{"compound": "GeSSe", "system": "two-dimensional crystal", "method": "PBE", "remark": "doubtful", "ionization potential (IP) [eV]": 6.03}